First-principles data

| formula | space group | system | theory | result |
|---|---|---|---|---|
| SiGeO4 | I4_1md | ε_[001] = -2%, uniaxial | PET-MAD-S 1.6 (machine-learned potential) | lowest q = 0 optical phonon frequency ν_opt (minus sign if imaginary) 191.2 cm^-1 |
| Zn2CuNi | Pmmm | -2.4% equibiaxial strain in (010) | vdW-DF-cx | lowest q = 0 optical phonon frequency ν_opt (minus sign if imaginary) 123.1 cm^-1 |
| α-germanium(II) telluride | R3m | (0001) plane strained biaxially by +1.6%, remaining dimensions unchanged | PBE | lowest q = 0 optical phonon frequency ν_opt (minus sign if imaginary) 81.61 cm^-1 |
| WTaC | P3m1 | - | PBEsol | lowest q = 0 optical phonon frequency ν_opt (minus sign if imaginary) 139.6 cm^-1 |
| InSc2YN4 | R3m | - | PBE | lowest q = 0 optical phonon frequency ν_opt (minus sign if imaginary) 94.00 cm^-1; ⟨ε∞⟩ 9.811; mean long-wavelength refractive index 3.132 |
| CuPt-type GaInP2 | - | - | RPBE | lowest q = 0 optical phonon frequency ν_opt (minus sign if imaginary) 65.86 cm^-1 |
| SnPbSSe | Pmm2 | sheared by +3% between the [010] and [100] axes | r2SCAN | lowest q = 0 optical phonon frequency ν_opt (minus sign if imaginary) -40.55 cm^-1 |
| NbWAl6 | Cmmm | - | PBEsol | lowest q = 0 optical phonon frequency ν_opt (minus sign if imaginary) 75.06 cm^-1 |
| Ge2As2Te5 | P-3m1 | -1.2% equibiaxial strain in (0001) | rVV10 | lowest q = 0 optical phonon frequency ν_opt (minus sign if imaginary) -66.74 cm^-1 |
| germanium(II) fluoride (GeF2) | P4_12_12 | - | PBEsol | lowest q = 0 optical phonon frequency ν_opt (minus sign if imaginary) 39.58 cm^-1; ⟨ε∞⟩ 3.184; mean long-wavelength refractive index 1.784; birefringence Δn (ne − no) 0.008 |
| MgSnTe2 | P4/mmm | - | MACE-MPA-0 (machine-learned potential) | lowest q = 0 optical phonon frequency ν_opt (minus sign if imaginary) 39.73 cm^-1 |
| fluorite-type nickel disilicide | - | ε_[001] = +1.2%, uniaxial | PBEsol | lowest q = 0 optical phonon frequency ν_opt (minus sign if imaginary) 308.4 cm^-1 |